HISS predicts that F interstitial in amorphous InGaZnO4 (cooling rate 270 K/ps) (fluoride site at q = -1, bond lengths F–Ga 2.06 Å and F–In 2.21 Å, E_F at the CBM, referenced to ½F2) (remark: a learned potential made the glass; not checked against measurements; one site in one model; includes a lasting rearrangement of the glass) has an E_form, charge state -1 of -3.39 eV.
HSE06 (relaxed in HSE06) predicts that F on O's site in amorphous In-Ga-Zn oxide (In:Ga:Zn = 1:4:1) (at an O site originally bonded to Ga at 1.82 Å, Ga at 1.83 Å, Zn at 2.02 Å, Fermi level at the conduction band minimum, against ½F2 and ½O2) (remark: a learned potential made the glass; not checked against measurements; one site in one model) has an E_form, charge state +1 of 0.23 eV.
optB88-vdW//rev-vdW-DF2 predicts that Ir(CH2CHCH2)2 on the Si-terminated IrSi(011) surface (axes b < a < c) (remark: the same calculation in rev-vdW-DF2 missed its lab check) has a reaction energy of formation from solid iridium, gaseous CH4 and gaseous H2 of 4.86 eV.
HISS gives interstitial O in amorphous Ga2O3 (at a site where it rests at charge 0 as a peroxide ion, with O bonded to Ga at 1.93 Å, Ga at 2.05 Å, and O bonded to Ga at 1.85 Å, Ga at 2.02 Å, Fermi level at the conduction band minimum, against ½O2) (remark: a learned potential made the glass; not checked against measurements, and a related check on crystals missed; one site in one model) an E_form, charge state 0 of 1.15 eV and an E_form, charge state -2 of -3.29 eV.
optB88-vdW//rev-vdW-DF2 gives SiCl adsorbed on Rh(211) precovered with 23.4 Si per nm² (1.07 nm² cell) (remark: the same calculation in rev-vdW-DF2 missed its lab check on clean surfaces; the surface itself rearranges; the layer rearranges into a lower form than its reference; an adsorbed state may be short-lived) a formation energy referenced to gas-phase SiH4, HCl and H2 of 2.02 eV and a weakening of adsorption relative to the clean surface (positive if weaker) of 5.54 eV.
HSE06 gives interstitial oxygen in amorphous indium gallium zinc oxide (In:Ga:Zn = 1:1:4) (mean over 3 sites with 1 In + 2 Zn around the defect's anion, Fermi level at the conduction band minimum, against ½O2) (remark: a learned potential made the glass; not checked against measurements, and a related check on crystals missed) an E_form, charge state -2 of -1.02 eV.
optB88-vdW//rev-vdW-DF2 gives adsorbed SiBrCl on Si-terminated tetragonal WSi2(112) (remark: the same calculation in rev-vdW-DF2 missed its lab check) a formation energy relative to HCl(g), SiH4(g), HBr(g) and H2(g) of -2.48 eV.
HSE06 predicts that the O-site N dopant in amorphous InGaZnO (In/Ga/Zn = 4/1/1) (O site originally coordinated by Ga (2.07 Å) and three In (2.18, 2.19, 2.20 Å), E_F at the CBM, referenced to ½N2 and ½O2) (remark: a learned potential made the glass; not checked against measurements, and a related check on crystals missed; one site in one model) has an E_form, charge state +1 of 5.54 eV and an E_form, charge state -1 of 4.61 eV.
rev-vdW-DF2 gives CH2CC adsorbed on Si-terminated Mo5Si3(110) (remark: this method missed its lab check) a formation energy w.r.t. CH4(g) + H2(g) of 3.91 eV.
DD-PBE0 gives interstitial O in amorphous In-Zn oxide (In:Zn = 1:1) (at a site where it rests at charge 0 as a peroxide ion, with O bonded to Zn at 2.08 Å, In at 2.18 Å, and O bonded to Zn at 1.96 Å, In at 2.19 Å, Zn at 2.36 Å, Fermi level at the conduction band minimum, against ½O2) (remark: a learned potential made the glass; not checked against measurements, and a related check on crystals missed; a single hole may be bound too weakly; one site in one model) an E_form, charge state -1 of 0.51 eV.
HSE06 (relaxed in HSE06) gives the O-site F dopant in amorphous InGaZnO (In/Ga/Zn = 1/2/1) (O site, originally CN = 3 with r(O–Ga) = 1.88, 1.93, 1.98 Å, E_C − E_F = 0, w.r.t. ½F2 and ½O2) (remark: a learned potential made the glass; not checked against measurements; one site in one model; includes a lasting rearrangement of the glass) an E_form, charge state -1 of 1.14 eV.
rev-vdW-DF2 predicts that Zr(CH3NCH2)(N(CH3)2)3 adsorbed on Si-terminated ZrSi2(021) (axes c < a < b) (remark: this method missed its lab check) has a formation energy ΔE_f with respect to solid zirconium and gaseous CH4, NH3 and H2 of 3.35 eV.
RPBE//rev-vdW-DF2 predicts that CH2N(CH2)NH2* on Ir(111) (remark: the same calculation in rev-vdW-DF2 missed its lab check) has a formation energy referenced to gas-phase CH4, NH3 and H2 of 3.74 eV.
r²SCAN+rVV10//rev-vdW-DF2 predicts that Al(CH3)Cl* on Ru(0001) (remark: the same calculation in rev-vdW-DF2 missed its lab check; some starts fell apart, so it may be short-lived) has a formation energy ΔE_f with respect to solid aluminum and gaseous CH4, HCl and H2 of -2.54 eV.
rev-vdW-DF2 predicts that adsorbed CHCHC on Hf/N-terminated HfN(100) (remark: this method missed its lab check; the program warned about an electronic state) has a formation energy w.r.t. CH4(g) + H2(g) of 4.28 eV.
RPBE//rev-vdW-DF2 predicts that adsorbed ScBr on Al/Sc-terminated Al3Sc(111) (remark: the same calculation in rev-vdW-DF2 missed its lab check) has a reaction energy of formation from solid scandium, gaseous HBr and gaseous H2 of -2.03 eV.
r²SCAN+rVV10//rev-vdW-DF2 gives TiHCpCl2 adsorbed on Al-terminated Al3Ti(110) (remark: the same calculation in rev-vdW-DF2 missed its lab check; may include the slab's own magnetism) a formation energy ΔE_f with respect to solid titanium and gaseous CH4, HCl and H2 of 0.77 eV.
DD-PBE0 predicts that interstitial fluorine in amorphous indium gallium zinc oxide (In:Ga:Zn = 4:2:3) (site where it relaxes to a fluoride ion in the -1 charge state, F coordinated to two In (2.25, 2.28 Å) and one Zn (2.29 Å), Fermi level at the CBM, referenced to ½F2) (remark: a learned potential made the glass; not checked against measurements; one site in one model) has an E_form, charge state -1 of -3.42 eV.
rev-vdW-DF2 predicts that adsorbed Ta(CH3NCH2)(N(CH3)2) on TaSi2(10-12) with Si termination (remark: this method missed its lab check) has a formation energy ΔE_f with respect to solid tantalum and gaseous CH4, NH3 and H2 of 1.94 eV.
PBEsol on r²SCAN geometries predicts that a vacant Ta site in amorphous Ta50Si20N30 (averaged over the different sites) (remark: not checked against measurements; a learned potential made the glass; sites were chosen for an easy hop of the host's atom) has an energy to form the vacancy, with the removed Ta atom placed in bulk Ta of 1.68 eV.
r²SCAN+rVV10//rev-vdW-DF2 predicts that adsorbed N(CH3)2 on Al/Ni-terminated NiAl(110) (remark: the same calculation in rev-vdW-DF2 missed its lab check) has a formation energy referenced to gas-phase CH4, NH3 and H2 of 1.70 eV.
DD-PBE0 gives F on O's site in amorphous In-Ga-Zn oxide (In:Ga:Zn = 2:2:1) (at an O site originally bonded to Ga at 1.79 Å, In at 2.10 Å, In at 2.12 Å, Fermi level at the conduction band minimum, against ½F2 and ½O2) (remark: a learned potential made the glass; not checked against measurements; one site in one model) an E_form, charge state +1 of -0.15 eV and an E_form, charge state -1 of 0.28 eV.
HSE06 predicts that O_i in a-Ga-Zn-O (Ga:Zn = 1:2) (Fermi level at the CBM, chemical potential set by ½O2, site forming a peroxide-type O–O dimer in the 0 charge state, one atom with bond lengths of 1.95 Å to Ga and 2.07 and 2.25 Å to Zn, the other 2.07 and 2.09 Å to Zn) (remark: a learned potential made the glass; not checked against measurements, and a related check on crystals missed; a single hole may be bound too weakly; one site in one model) has an E_form, charge state -1 of -0.59 eV.
r2SCAN predicts that O_i in amorphous In2O3 (at a site where it rests at charge 0 as a peroxide ion, with O bonded to In at 2.13 Å, and O bonded to In at 2.11 Å, In at 2.17 Å, Fermi level at the conduction band minimum, against ½O2) (remark: a learned potential made the glass; not checked against measurements, and a related check on crystals missed; one site in one model; includes a lasting rearrangement of the glass) has an E_form, charge state -2 of -0.28 eV.
r2SCAN predicts that interstitial F in amorphous Ga-Zn oxide (Ga:Zn = 1:1) (at a site where it rests at charge -1 as a fluoride ion, with F bonded to Zn at 1.96 Å, Zn at 2.09 Å, Fermi level at the conduction band minimum, against ½F2) (remark: a learned potential made the glass; not checked against measurements; one site in one model) has an E_form, charge state -1 of -3.48 eV.
rev-vdW-DF2 predicts that CCCC(CF2)O adsorbed on the Al-terminated θ-CuAl2(001) surface (remark: this method missed its lab check) has a formation energy relative to CH4(g), H2O(g), HF(g) and H2(g) of 8.14 eV.
r2SCAN gives an O2_i molecule in a-In-Ga-Zn-O at an In:Ga:Zn atomic ratio of 3:1:1 (next to a void, where at charge 0 it settles as triplet-state O2, both O atoms lacking metal bonds, Fermi level at the bottom of the conduction band, O2 gas as the reference state) (remark: a learned potential made the glass; not checked against measurements, and a related check on crystals missed; without dispersion; one site in one model; in a larger cell the conduction band may take its electrons; includes a lasting rearrangement of the glass) an E_form, charge state -1 of 0.26 eV.
rev-vdW-DF2 predicts that adsorbed Co(PF3)4 on Al/Co-terminated CoAl(110) (remark: this method missed its lab check) has a formation energy ΔE_f with respect to solid cobalt and gaseous HF, PH3 and H2 of -9.30 eV.
HISS predicts that an O vacancy near the interface of Al2O3 on 4H-SiC(0001) (0.5 Å into the amorphous Al2O3 from interface 2, the C face, (000-1), of 4H-SiC against Al2O3, at a site bonded to 1 Al + 1 C, Fermi level at the VBM of 4H-SiC, against O2 molecules) (remark: one site in one model; not converged with the cell's size; not checked against measurements) has an E_form(q = -2) of 6.77 eV.
r²SCAN+rVV10//rev-vdW-DF2 predicts that adsorbed SiClI2 on Co/Si-terminated CoSi2(110) (remark: the same calculation in rev-vdW-DF2 missed its lab check; some starts fell apart, so it may be short-lived) has a formation energy relative to HCl(g), SiH4(g), HI(g) and H2(g) of -4.10 eV.
HSE06 gives interstitial oxygen in amorphous indium gallium zinc oxide (In:Ga:Zn = 3:1:2) (mean across sites, E_F at CBM, reservoir ½O2) (remark: a learned potential made the glass; not checked against measurements, and a related check on crystals missed) an E_form, charge state 0 of 0.92 eV and an E_form, charge state -2 of -0.50 eV.
RPBE//rev-vdW-DF2 predicts that adsorbed CH3CCHCCH2 on Co/Si-terminated CoSi(100) (remark: the same calculation in rev-vdW-DF2 missed its lab check) has a formation energy w.r.t. CH4(g) + H2(g) of 6.25 eV.